Computed values

HfZrTi2N4 (Pmm2) by PET-MAD-S 1.6 (machine-learned potential) -> E_f -1.9 eV atom⁻¹
TaCo2P2 (P-3m1) by PBEsol+DMFT -> computed band gap 0.0 eV
YLuO3 (Pnma), +4.5% biaxial strain in the (001) plane, other dimensions held by HSE06 hybrid DFT -> computed band gap 5.5 eV
Ca3SeO6 (R-3) by PBE0 -> Hill-averaged shear modulus GH 61.37 GPa, E_VRH 158.0 GPa, elastic tensor component C11 230.7 GPa, elastic tensor component C12 83.89 GPa, elastic tensor component C13 64.76 GPa, elastic tensor component C33 227.2 GPa
wurtzite BeS (P63mc) by HSE06 hybrid DFT -> V/N 14 Å3/atom
RaTiO3 (Pm-3m), on the lattice of RaHfO3 by OFR2 -> computed band gap 1.6 eV
RbLi2SeCl (I4mm) by PET-OMAD-S (machine-learned potential) -> E_f -1.5 eV atom⁻¹
NiSnP (F-43m) by DFT-LDA (remark: without LO-TO splitting) -> maximum zone-center phonon frequency (no LO-TO splitting) 197 cm-1
HfV3P2 (I4mm), +1.5% biaxial strain parallel to (110) by r2SCAN meta-GGA -> density of electronic states g(E) within roughly 0.2 eV on either side of the Fermi level 0.743 states/eV per atom, E_strained − E_unstrained 8.838 meV per atom, average in-plane normal stress (+ tensile, − compressive) 6.506 GPa
L12 PtPd3 by r2SCAN meta-GGA -> density of electronic states g(E) within roughly 0.2 eV on either side of the Fermi level 1.794 states/eV per atom
Sr6SnGeNF (F-43m) by HSE06 hybrid DFT (remark: without LO-TO splitting) -> maximum zone-center phonon frequency (no LO-TO splitting) 392 cm-1
Rb2FeBr4 (I4/mmm) by GGA-PBEsol (remark: not the ground state) -> wavenumber of the lowest-lying optical phonon at the Brillouin zone centre (negative if imaginary) 19.39 cm-1
Ag3TaSe2Te2 (Cmm2) by GGA-PBEsol -> bulk modulus 24 GPa
ZnHg5S2Te4 (P3m1) by GGA-PBEsol (remark: without LO-TO splitting) -> maximum zone-center phonon frequency (no LO-TO splitting) 261 cm-1
ordered In0.2Ga0.4Al0.4P (R3m) by GGA-PBEsol -> wavenumber of the lowest-lying optical phonon at the Brillouin zone centre (negative if imaginary) 47.48 cm-1
Pt2Mg3In (Pn-3m) by PET-OMat-S (machine-learned potential) -> V/N 21 Å3/atom
CsPSSe2 (Immm), uniaxially strained by -1.6% along [100] by GGA-PBEsol -> wavenumber of the lowest-lying optical phonon at the Brillouin zone centre (negative if imaginary) 27.26 cm-1
ScRu3B2 (P6/mmm) by PBEsol+DMFT -> largest long-lived d-shell local moment in the paramagnetic state 0.109 μ_B, max. instantaneous d moment 1.504 μ_B, quasiparticle mass renormalisation 1.176
Sr3In2SnGe (Imm2) by GGA-PBEsol -> E_f -0.6 eV atom⁻¹
InNbCu4 (F-43m) by PET-OMat-S (machine-learned potential) -> Hill-averaged shear modulus GH 36.01 GPa, E_VRH 98.87 GPa, elastic tensor component C11 155.6 GPa, elastic tensor component C12 116.4 GPa, elastic tensor component C44 54.04 GPa, Poisson's ratio νH in the Hill approximation 0.373
SrMgZn2F8 (Cmmm), +2.4% biaxial strain in the (001) plane by r2SCAN meta-GGA -> computed direct gap Eg,dir 5.539 eV
MgCd2S2Te (P3m1), external pressure of 6 GPa by r2SCAN meta-GGA -> wavenumber of the lowest-lying optical phonon at the Brillouin zone centre (negative if imaginary) 20.36 cm-1
V2W (C2/m) by SevenNet-l3i5 (machine-learned potential) -> bulk modulus 228 GPa
LuY3Ag2 (P4/mmm) by SG4 -> V/N 25 Å3/atom